## tetragonal CrSnIrO6 [P4_2nm], temperature: 300 K
r²SCAN+U results
intragrain lattice thermal conductivity along a for a grain size of 100 nm: 14 W m⁻¹ K⁻¹
lattice thermal conductivity along the b axis within a single 100 nm grain: 14 W m⁻¹ K⁻¹
lattice thermal conductivity along the c axis within a single 100 nm grain: 14 W m⁻¹ K⁻¹